DFT results

- Sn3Ge3SeS3Te2 (P1), P1-type order, 50% pairs of dissimilar atoms: HSE06 (remark: doubtful: it includes the strain energy of another functional's geometry) E − E(Cm ordering) -1.803 meV/atom
- Ga2AuTa (P4/mmm): TM electronic DOS in a window of about ±0.2 eV centered on the Fermi energy 0.349 states/eV per atom, avg. Fermi velocity vF 5.214 10⁵ m/s
- InCo6Fe5 (Immm), (001) in-plane biaxial strain of +1.6%, no out-of-plane cell relaxation: HISS net magnetic moment μ 2.1 μB/atom
- TlPbCl3 (Pnma): evGW0@PBEsol theoretical band-gap energy 4.1 eV
- HfTiSe4 (C2): HSE06+D3(BJ) (remark: doubtful: the cells may differ in a second way, such as a distortion that only some of them made, so their differences needn't come from the stated change) theoretical band-gap energy 0.6 eV
- Si4H8N2S2 (C2/c): rVV10 atomic volume 14 Å3/atom
- LaCoGaSi (Cmcm): HSE06 theoretical band-gap energy 0.0 eV
- AlHg2LiSe4 (I-4): PBEsol formation enthalpy -0.6 eV per atom